DFT results

Crystal & Space group & System & Method & Remark & Result \\
\hline
orthorhombic GaIn4B2As7 & No. 44 & - & r²SCAN & - & lattice parameter a 3.979 Å; cell parameter along the b axis 28.33 Å; unit-cell parameter c 5.670 Å; mass density 5.585 g/cm³; mean nearest-neighbor separation 2.356 Å \\
monoclinic HfSn3SSe7 & No. 8 & uniaxial strain ε = -0.5% along [010] & r2SCAN+rVV10 & - & first-shell Sn bond distance (max.) 2.781 Å; average lateral strain 0.129 % \\
tetragonal europium hydride chloride (EuHCl) & No. 129 & uniaxial strain ε = +0.5% along [110] & PBE0 & - & computed band gap 2.71 eV \\
monoclinic B5N3As2 & No. 8 & +2% biaxial strain in (001), no Poisson relaxation & MACE-MPA-0 (machine-learned potential) & doubtful: it relaxed to a cell whose proportions differ from the given one's by over 8% & E(ε) − E(0) 9.062 meV atom⁻¹; mean in-plane stress σ∥ (positive = tensile) 7.922 GPa \\
tetragonal K2TeCl4Br2 & No. 139 & - & vdW-DF-cx & - & mean atomic volume 30.9 Å^3/atom \\
trigonal Cu2MgCaAs2 & No. 164 & at the lattice parameters of CaMgCu2P2 & HSE06 & - & computed band gap 0.00 eV \\
tetragonal PbRu2La2Si & No. 99 & - & HSE06 & - & mean atomic volume 23.6 Å^3/atom \\
orthorhombic MoY2O6 & No. 68 & - & GGA-PBEsol & - & computed lowest direct bandgap 2.446 eV \\